Computed values

| Formula | Space group | System | Functional | Remark | Result |
|---|---|---|---|---|---|
| chlorinated α-Al₂O₃(0001) surface: 5.1 terminal Cl per nm², 5.1 bridging OH per nm² | - | reaction O-H* + WF6 → O-WF5* + HF (first ligand exchange), A_cell = 1.37 nm² | rev-vdW-DF2//r2SCAN+rVV10 | r2SCAN+rVV10 missed its lab check on barriers; a higher saddle may lie on the way; a lower path may exist; other bonds change too | activation barrier from an intermediate 2.92 eV; TS energy relative to isolated reactants 2.49 eV; reverse activation energy from an intermediate 2.43 eV; overall barrier for reaction and desorption, taken as the largest uphill energy difference from any earlier to any later state 2.92 eV |
| α-cristobalite SiO₂(101) with a single-silanol density of 4.9 nm⁻² | - | reaction O-Zr(NEtMe)3* + H2O + H2O → O-Zr(NEtMe)2(OH)* + HNEtMe + H2O (co-reactant's ligand exchange; following O-H* + Zr(NEtMe)4 → O-Zr(NEtMe)3* + HNEtMe; the grafted Zr is bonded to one O and one OH of the surface), A_cell = 1.63 nm² | HSE06-D3(BJ)//r2SCAN+rVV10 | r2SCAN+rVV10 missed its lab check on barriers; a barrierless path may exist; other bonds change too | barrier height ΔE‡ referenced to the adsorbed reactant state 0.54 eV; TS energy relative to isolated reactants -0.74 eV; reverse activation energy relative to the adsorbed products 1.25 eV; overall barrier for reaction and desorption, taken as the largest uphill energy difference from any earlier to any later state 0.54 eV |
| beta-Si₃N₄ | P6₃/m, #176 | germanium-phosphorus pair (GeSi–PSi), charge 0, spin 1/2, about C1 symmetry, nucleus: P with 4 N at 1.57 to 1.67 Å, part of the defect, 3.07 Å from the atom with the most spin | HSE06 hybrid DFT | this charge is never the stable one; the isotropic part lacks core polarization | eigenvalue of A(³¹P) closest to zero 141 MHz; middle principal phosphorus-31 HFC value by magnitude 143 MHz; largest-magnitude principal value of the ³¹P hyperfine tensor 196 MHz |
| Al(CH3)2Cl adsorbed on Al-terminated RuAl(100) precovered with 2.5 Me-amd per nm² | - | 1.61 nm² cell, Me-amd: N,N'-dimethylacetamidinate | optB88-vdW//rev-vdW-DF2 | the same calculation in rev-vdW-DF2 missed its lab check on clean surfaces; the clean surface's cell may differ in width | change in adsorbate binding energy from the clean surface (positive = weakened, negative = strengthened) 0.29 eV |
| HfZrO₄ | Pc, #7 | aluminum-lanthanum pair (AlZr–LaZr), polar orthorhombic phase, Hf and Zr in alternate (001) planes, charge -1, spin 1/2, about C1 symmetry, nucleus: La with 8 O at 2.31 to 2.90 Å, part of the defect, 4.48 Å from the atom with the most spin | PBEsol on HSE06 geometries | this charge is never the stable one | net unpaired spin inside the atomic Voronoi polyhedron 0.021 electrons |
| gaseous SnF2 | - | - | ωB97X-D3(BJ) | - | permanent dipole moment 3.76 D |
| hexagonal La₂O₃(0001) hydroxylated to 10.0 OH groups/nm² | - | surface O atom (bonded to H and 3 La; 0.2 Å below the adsorbate-free surface's top heavy atom) beside reacted SiHCl3 (split into Cl2HSi (on O) and Cl (on La)), at a coverage of 0.83/nm² | HSE06 ΔSCF on r2SCAN+rVV10 geometries | its lab check passed, but had no case like this; one of several forms of this termination; the surface is metastable, as it has a lower form; other products may be lower; a little less sure, as it converged slowly | binding energy Eb of the oxygen 1s level with respect to the vacuum level of the surface without adsorbates (calibrated to one measured line) 533.99 eV |
| InAl3As4 | P-43m | O on As's site, an ordered alloy, with the pure elements as reservoirs | HSE06 hybrid DFT | not checked against measurements | formation energy ΔEf with the Fermi level at the center of the bandgap -1.11 eV; favoured charge state with the Fermi energy at the middle of the band gap -1 e; E_form at the VBM (q = +1) -2.15 eV; E_form at the VBM (q = -1) -0.03 eV |
| Si vacancy near the interface of HfO₂/SiO₂ on Si (110) | - | 2.7 Å into the Si from interface 4, the lower (110) face of Si against SiO2, at a site bonded to 4 Si, Fermi level at the VBM of Si, against Si | r2SCAN meta-GGA | one site in one model; not checked against measurements | formation energy for a defect charge of -1 3.54 eV; formation energy for a defect charge of -2 4.41 eV |
| (100) silicon with a 2×1 dimer reconstruction and every dimer atom singly H-terminated | - | etch step H2O2(g) → H2O (near the surface, with no covalent bond to it) + O (on a further Si and a further Si), with the surface's Si-Si parted (the first reaction of H2O2 near the Si-Si dimer bond of (*Si)2(*SiH)SiH; biaxially strained by -2%), A_cell = 1.14 nm² | r2SCAN+rVV10 | its k-points omit Γ, so the gap may be too wide | highest occupied orbital energy of the initial slab on the absolute vacuum scale -5.05 eV; slab conduction band minimum (CBM) including surface states, relative to vacuum, before reaction -3.39 eV |
| ZnSe | - | vacancy-hydrogen pair (V(Zn)–Hᵢ), charge -1, C3v symmetry, local vibrational mode: the 2nd highest of 2, a bend or wag of H across its bond to Se, 2-fold degenerate | r2SCAN meta-GGA | - | fractional contribution of the defect's hydrogen atom to the kinetic energy of the mode 0.96; fraction of the mode's kinetic energy on a Se atom 1.48 Å from the defect's H atom 0.02 |
| GaAs | - | beryllium-vacancy pair (BeGa–VAs), charge -1, spin 1/2, about Cs symmetry, nucleus: Ga with 4 As at 2.45 to 2.46 Å, 4.13 Å from the atom with the most spin, mean of 2 alike | DD-PBE0 on HSE06 geometries | this charge is never the stable one; the isotropic part lacks core polarization | isotropic hf interaction constant a of ⁶⁹Ga 157 MHz; b(⁶⁹Ga) (axial hf term, A∥ = a + 2b) 5.68 MHz |
| reaction Ti(N(CH3)2)3(Cp)* → Ti(N(CH3)2)3* + (Cp)* on Si-terminated C54-TiSi2(111) precovered with 7.7 CH3 per nm² | - | slab cell with a surface area of 1.82 nm² | harmonic transition-state theory on rev-vdW-DF2 | this method missed its lab check on clean surfaces' barriers; the surface itself rearranges; an adsorbed state may be short-lived; only an estimate, as no saddle converged; may be too fast, as any rise to the separated fragments isn't counted | log₁₀ of the forward rate constant kf (s⁻¹) at 200 °C -8.9; log₁₀ of the forward rate constant kf (s⁻¹) at 300 °C -4.9; log₁₀ of the forward rate constant kf (s⁻¹) at 400 °C -2.1 |
| Pd₂Si | P-62m, #189 | vacancy-mediated ruthenium diffusion, Pd-site substitutional–vacancy pair, vacancy also on the Pd site | r2SCAN meta-GGA | - | q_Bader(Ru) at the transition state -0.58 e; transition-state ruthenium magnetic moment 0 Bohr magnetons; relaxation volume ΔV_rel at the transition state -2.2 Å³; shortest Ru-Si interatomic distance at the saddle point 2.28 angstrom; shortest Ru-Pd interatomic distance at the saddle point 2.79 angstrom |
| the gas-phase dissociative ionization e⁻ + LaCl2(NMe2) → LaCl2 + NMe2⁺ (rearranged) + 2 e⁻ | - | - | PBE0-D3(BJ)//ωB97X-D3(BJ) | not checked against measurements | minimum energy thermochemically required for the reaction at 0 K 9.48 eV |
| Mo | Im-3m, #229 | ordered alloy formed by replacing 1 out of every 16 Mo atoms with Pt, charge-neutral Mo₁₅Pt cell with Pm-3m symmetry | r2SCAN meta-GGA | good to about 1 Å³ | volume change per Pt atom relative to the pure host -0.1 Å³ |
| unsupported ML h-BN | - | one impact of a neutral 5 eV Cl atom, at normal incidence, trajectory 0.71 Å from an outermost B and 0.73 Å from an outermost N, 0 K substrate, depths referenced to the uppermost host atom, positive downward, negative above it | r2SCAN molecular dynamics | one trajectory, not a mean | distance from the impinging particle to its closest neighbor after 165.9 fs of simulation time 3.72 angstrom |
| perovskite BaZrO3 with 1 Zr for Ba and 1 Ba vacancy in 8 formula units | - | lowest arrangement found, stress-free, space group Pmm2, pseudocubic axes a ≤ b ≤ c, single domain at 0 K and fixed strain | DFT-LDA | the same calculation in r2SCAN+rVV10 missed its lab check; the cell is polar, so this may be a frozen ferroelectric's response | isotropic average of the static dielectric tensor 32.0; static dielectric constant ε0 in the a direction 28.6; εb(0) 33.4; zero-frequency relative permittivity for E ∥ c 34.0 |
| clean Cu(111) | - | reaction Me* + H* → CH4 (ligand's removal by adsorbed hydrogen; following CH4 → Me* + H*), in-plane supercell area 0.88 nm² | r2SCAN+rVV10 | - | transition-state interatomic distance of the H–C bond made in the reaction 1.72 angstrom; length of the shortest of 3 scissile H–Cu bonds in the TS geometry 1.61 angstrom; length of the longest of 3 scissile H–Cu bonds in the TS geometry 1.84 angstrom; length of the shortest of 3 scissile C–Cu bonds in the TS geometry 2.11 angstrom; length of the longest of 3 scissile C–Cu bonds in the TS geometry 3.53 angstrom; lower-bound estimate of the transition structure's imaginary frequency 939 cm⁻¹ |
| monoclinic HfO₂ | - | indium-zirconium pair (InHf–ZrHf), charge +1, spin 1, about C1 symmetry, nucleus: Zr with 7 O at 2.04 to 2.22 Å, part of the defect, 2.15 Å from the atom with the most spin | PBEsol on HSE06 geometries | the isotropic part lacks core polarization | axial hyperfine parameter b of ⁹¹Zr (defined by A∥ = a + 2b) -0.17 MHz |
| cubic diamond (C) | - | aluminum-carbon pair (Al(C)–Cᵢ), charge-state-specific ground-state geometry | HSE06 hybrid DFT | - | relaxation volume in charge state 0 18.8 Å³; (dE_f/dε_∥)_min over orientations, (001) biaxial strain, tension positive, q = 0 -1259 meV/%; maximum dE_f/dε over defect orientations for biaxial tensile strain in the (001) plane, charge state 0 -701 meV/%; strain derivative of the defect formation energy for uniaxial stress along [110] (tensile strain positive), charge state 0, minimum over defect orientations -663 meV/%; dE_f/dε for uniaxial stress ∥ [110] (ε > 0 in tension, q = 0, max. over orientations) -294 meV/% |
| reaction Ru(Me-amd)2(CO)2* → Ru(CH3NC(CH3)NCH2)(Me-amd)(CO)2* + H* on Ru(10-15) precovered with 5.9 Al per nm² | - | 1.69 nm² cell, Me-amd: N,N'-dimethylacetamidinate | r2SCAN+rVV10//rev-vdW-DF2 | the same calculation in rev-vdW-DF2 missed its lab check on clean surfaces' barriers | transition-state energy relative to the adsorbed reactant 0.87 eV; apparent activation barrier, referenced to the gas-phase reactant -3.85 eV |
| gaseous MoCp(allyl)(CO)2 | - | name: (allyl)dicarbonyl(cyclopentadienyl)molybdenum | binary-encounter-Bethe (BEB) theory on G0W0 levels//ωB97X-D3(BJ) | not checked against measurements | electron-impact TICS at 50 eV 30.8 Å²; electron-impact TICS at 70 eV 32.6 Å²; electron-impact TICS at 100 eV 31.8 Å²; electron-impact TICS at 200 eV 25.4 Å²; electron-impact TICS at 500 eV 15.0 Å²; electron-impact TICS at 1000 eV 9.12 Å² |
| low-density a-InGaZnO₄ (ρ = 5.24 g/cm³) | - | In atom (neighbours O at 2.05, 2.12, 2.23 and 2.26 Å; nearest metal Ga at 3.11 Å; 2.0 Å from the defect) with the most spin in its sphere at an O vacancy with one H 3.9 Å away (charge 0; as H on metal; the missing O was bonded to 1 In, 2 Ga and 1 Zn; the metals nearest to the vacant site are In at 2.0 Å, Zn at 2.3 Å, Zn at 2.4 Å, In at 2.6 Å and Zn at 3.5 Å) | r2SCAN meta-GGA | a learned potential made the glass; it may ionize in a larger cell; this form is never the stable one in HSE06 | site-projected s spin magnetisation (PAW sphere) 0.104 electrons; p-electron spin moment of the atom within its PAW sphere 0.059 electrons; spin-up minus spin-down d occupation in the atom's PAW sphere 0.001 electrons |
| GaN | - | calcium-scandium pair (CaGa–ScGa), charge 0, spin 1/2, about C1 symmetry, nucleus: Ga with 4 N at 1.92 to 1.96 Å, 1.96 Å from the atom with the most spin, the higher in isotropic coupling's size of 2 such | HSE06 hybrid DFT | the isotropic part lacks core polarization | principal value of A(⁶⁹Ga) closest to zero -93.4 MHz; middle principal value of A(⁶⁹Ga) by magnitude -96.2 MHz; gallium-69 hyperfine parameter along the principal axis of strongest coupling -98.3 MHz |
| the aqueous cleavage of the In-P bond of InCl2(H2O)-PH2 (a cluster model of InP) by acid hydrolysis with H3O⁺ | - | 3 further explicit waters, etchant at 1 mol/L, hydrolysis | LC-ωPBE-D3(BJ)/SMD//B3LYP-D4 | this method missed its lab check; the change with temperature is unreliable; the metal has fewer neighbors than in many solids, so may react far more easily than its film; the metal may hold too few waters; ωB97M-V's barriers on metals are below measured ones | log10(k_Eyring/s⁻¹) per bond at 80 °C with 1 mol/L etchant 3.3; log10(k_Eyring/s⁻¹) per bond at 160 °C with 1 mol/L etchant 3.2 |
| a shorted capacitor of wurtzite ZnO (0001) between Re(0001) electrodes | - | 8 cation planes thick, hcp Re strained to fit the film, single domain | PBEsol with a finer k-mesh on r2SCAN+rVV10 geometries | the same calculation in r2SCAN+rVV10 missed its lab check; an interface reacted; a band edge is near the Fermi level in r2SCAN+rVV10, so carriers may spill into the film; includes any change in the interface's bonding | Φn(P away from electrode) − Φn(P toward electrode) -0.72 eV |
| decomposition of Si₂H₆* to SiH₃SiH₂* + H* over silicon-terminated NbSi₂(10-12) with preadsorbed chlorine (9.1 atoms/nm²) | - | slab cell with a surface area of 1.53 nm² | harmonic transition-state theory on rev-vdW-DF2 | this method missed its lab check on clean surfaces' barriers; the layer has a lower arrangement that the search missed; the surface itself rearranges; counts from the reactant's rearranged layer; the top may be too high, as its layer is in a higher form than the reactant's; the search may have missed a lower arrangement of the layer; may include a further rebuilding of the surface; the barrier may be far too high, as the top wasn't joined to the reactant; getting through the layer probably has a higher barrier; no saddle, as the path falls straight to the products | decadic logarithm of the reactive sticking coefficient at 300 °C in the absence of blocking by the layer -10.0 |
| polar o-Hf₀.₅Zr₀.₅O₂ co-doped on the cation sublattice with Sr (6.25%) and W (6.25%) | - | zero pressure, single Hf₁₄Zr₁₄Sr₂W₂O₆₄ SQS realization, uniform (no nucleation or domain walls) switching via Pbcm with through-plane O displacement past the cations | r2SCAN+rVV10 | - | mean anion shift relative to the cation sublattice 0.717 angstrom; effective anion charge averaged over the switching path -2.02 e |
| AlN | - | scandium-vacancy pair (ScAl–VN), charge 0, spin 1/2, about Cs symmetry, nucleus: N with 4 Al at 1.88 to 1.90 Å, 4.23 Å from the atom with the most spin, mean of 2 alike | DD-PBE0 on HSE06 geometries | - | a_iso(¹⁴N) 3.33 MHz; ¹⁴N anisotropic hyperfine constant b (A∥ = a + 2b) 0.51 MHz; ¹⁴N quadrupole coupling constant e²qQ/h 0.26 MHz; net unpaired spin inside the atomic Voronoi polyhedron 0.010 electrons |
| polar o-ZrO₂ co-doped on the cation sublattice with La (6.25%) and W (3.12%) | - | zero stress, single Zr₂₉La₂WO₆₄ SQS cell, homogeneous polarization switching with polar and spacer layers interchanged | DFT-LDA | the same calculation in r2SCAN+rVV10 missed its lab check; real films switch at far lower fields | homogeneous-switching coercive field from the path's steepest slope, forward 7.5 MV/cm; Ec,int from the path's maximum slope, backward direction 7.7 MV/cm |
| hydrolysis of the Si–C bond of Si(OH)₃-CH₃ (a low-k organosilicate cluster model) in aqueous solution | - | pure water, 4 explicit water molecules added, direct reaction, no adduct formed | PBE0-D3(BJ)/SMD//B3LYP-D4 | this method missed its lab check; the change with temperature is unreliable | log10 of the Eyring rate constant per bond (s⁻¹) in pure water at 80 °C -17.8; log10 of the Eyring rate constant per bond (s⁻¹) in pure water at 160 °C -14.0 |